Calculated properties

SrRuZnP (space group P4/nmm, no. 129) / r²SCAN / lattice parameter a: 3.969 Å / c-axis length: 11.21 Å